Computed values

According to HSE06, wurtzite AlN with 16.7% Ga and 16.7% Y on the cation sublattice (cell and ions relaxed to zero stress, single Al32Ga8Y8N48 SQS cell) (remark: the same calculation in r2SCAN+rVV10 missed its lab check) has an ion-clamped dielectric constant perpendicular to c of 4.73 and an extraordinary component of the high-frequency dielectric tensor, E ∥ c of 4.83.
According to PBEsol, polar orthorhombic (Pca21) Hf0.5Zr0.5O2 with Sr on 6.25% of the cation sites and compensating vacancies on 3.12% of the O sites ((111) film, in-plane biaxial strain +2%, a single quasi-random Hf15Zr15Sr2O62 configuration) (remark: not checked against measurements; the polar phase is strongly distorted; the atoms moved further after the cell was relaxed, which leaves some stress) has a ⟨ε∞⟩ of 5.16.
At the r2SCAN+rVV10 level, Sr-site-substituted SrHfO3 in the perovskite structure (6 Ba per 8 f.u.) (space group P2/m, single quasi-random configuration, relaxed stress-free cell) (remark: not checked against measurements; its symmetry isn't settled) shows an O weight at the valence band maximum (VBM) of 0.99, a Hf weight at the conduction band minimum (CBM) of 0.86, a Ba weight at the conduction band minimum (CBM) of 0.06 and an O weight at the conduction band minimum (CBM) of 0.05.
At the ωB97M-V//ωB97X-D3(BJ) level, the gas-phase dissociation SnH2Me → SnHMe + H (remark: not checked against measurements) shows a BDE at 0 K of 2.01 eV.
At the r2SCAN+rVV10//rev-vdW-DF2 level, the reaction MoOCl4(g) + 3 H2(g) → Mo(s) + 4 HCl(g) + H2O(g) (remark: this method missed its lab check, putting depositions too far uphill) shows a reaction energy (electronic) of 0.69 eV, a reaction free energy ΔG(T = 200 °C, pi = 1 bar for each gas) of 0.04 eV, a reaction free energy ΔG(T = 300 °C, pi = 1 bar for each gas) of -0.13 eV and a reaction free energy ΔG(T = 400 °C, pi = 1 bar for each gas) of -0.30 eV.
According to HSE06, Fe on the Cd site in zinc blende CdS (F-43m) (chemical potentials referenced to the elemental phases) (remark: a hybrid suits this metal reservoir poorly; not checked against measurements) has a formation energy with the Fermi level at midgap of -0.08 eV, a favored charge state for the Fermi level at the gap center of 0.00 e, a formation energy at the VBM for charge state +1 of -0.82 eV and a formation energy at the VBM for charge state 0 of -0.08 eV.
According to r²SCAN, Be2Cu (Fd-3m) has a lattice parameter a of 5.9614 Å. When it is measured, a = 5.95 Å (Cu2Mg type (C15)).
According to DD-PBE0 on HSE06 geometries, Al on the Hf site in monoclinic HfO2 (P21/c) (charge +1, spin 1, about C1 symmetry, nucleus: O with 3 Hf at 2.03 to 2.18 Å, 2.71 Å from the atom with the most spin) (remark: a lower, rearranged state exists) has a ¹⁷O hyperfine coupling (Axx + Ayy + Azz)/3 of -5.49 MHz, a ¹⁷O anisotropic hfi parameter (A∥ − a)/2 of -4.66 MHz and a N↑ − N↓ in the atom's Voronoi cell of 0.055 electrons.
At the HSE06 on r2SCAN+rVV10 geometries level, yttrium-doped tetragonal Hf0.5Zr0.5O2 (space group P42/nmc) with Y on 6.25% of its cation sites and compensating vacancies on 1.56% of its O sites (epitaxial constraint: polar phase (001), biaxial strain +1%, orientation of lowest energy for this phase, 1 SQS, Hf15Zr15Y2O63) (remark: the same calculation in r2SCAN+rVV10 missed its lab check; the tetragonal cell is distorted, and is tetragonal only on average) shows an energy referenced to the polar Pca21 film of 29.9 meV per formula unit.
According to r²SCAN, the IDB*-type inversion domain boundary on the (11-20) plane of AsGa (P63mc) (remark: not checked against measurements) has a planar fault energy of 250 mJ/m².
At the r2SCAN+rVV10 level, polar orthorhombic (Pca21) ZrO2 with Mg on 3.12% of the cation sites and compensating vacancies on 1.56% of the O sites ((111) film at 0% biaxial strain, one quasi-random Zr31MgO63 cell) shows a density of 5.904 g cm⁻³ and an effective polar optical phonon frequency of 302 cm-1.
At the HSE06 level, substitutional Mn in Si-I (charge 0, spin 3/2, about C3v symmetry, nucleus: Si with 3 Si at 2.33 to 2.34 Å and 1 Mn at 2.42 Å, 2.42 Å from the atom with the most spin) (remark: may be spin-contaminated; the isotropic part lacks core polarization) shows a smallest-magnitude principal value of the ²⁹Si hyperfine tensor of 16.6 MHz, an intermediate-magnitude principal value of the ²⁹Si hyperfine tensor of 18.9 MHz and a ²⁹Si A-tensor eigenvalue of greatest magnitude of 18.9 MHz.
According to transition-state theory on HSE06-D3(BJ)//r2SCAN+rVV10, the reaction N-H* + MoCl5 → N-MoCl4* + HCl at a full inhibitor layer of methanesulfonic acid (bound by MeSO3H + NH2* → CH3SO3* + NH3; 3.4 per nm²) on a-Si3N4 with an areal density of 4.3 per nm² for NH2 and 4.3 per nm² for NH (1.16 nm² surface unit cell, gas-phase pressure of 10 Pa) (remark: not checked against measurements; an unconfirmed saddle; its edge-sharing tetrahedra may be unusually reactive; one patch of a glass that a learned potential made; the slab has a lower form; with estimated vibrations) has an Arrhenius activation energy for reaction from the adsorbed state (400 °C) of 2.06 eV, a log10 of the rate constant from the adsorbed state in s⁻¹ at 400 °C of -2.2, a lg(k_rev/s⁻¹), T = 400 °C of -1.3 and a log10 of the reaction probability at 400 °C of -15.0.
At the r²SCAN level, a vacancy of Ge in zinc-blende SiGe (F-43m) (an ordered alloy, charge 0, atom: Si with 3 Ge at 2.43 to 2.56 Å and 1 Si at 2.95 Å, 2.0 Å from the defect) (remark: metastable, as the same atoms form a lower defect) shows a net Bader charge on Si in the ground state of 0.22 e.
At the PBE0-D3(BJ)//ωB97X-D3(BJ) level, gaseous BMe(NMe2) (name: (dimethylamido)(methyl)boron) (remark: not checked against measurements) shows a vertical IP of 7.05 eV and an adiabatic IP of 5.74 eV.
At the transition-state theory on r2SCAN+rVV10 level, the reaction HfCp(NMe2)3 → Hf(C5H5)(NMe2)2* + NMe2* (HfCp(NMe2)3 = (cyclopentadienyl)tris(dimethylamido)hafnium) at a full inhibitor layer of pyridine (bound by pyridine → C5H4N* + ½ H2; 4.7 per nm²) on W (110), bare (1.48 nm² surface unit cell, gas-phase pressure of 10 Pa) (remark: not checked against measurements; from a constrained structure, not a true saddle; with estimated vibrations) shows a log10 of the attempt frequency for reaction from the adsorbed state in s⁻¹ at 250 °C of 8.2 and a log10 of the rate constant from the adsorbed state in s⁻¹ at 250 °C of -43.0.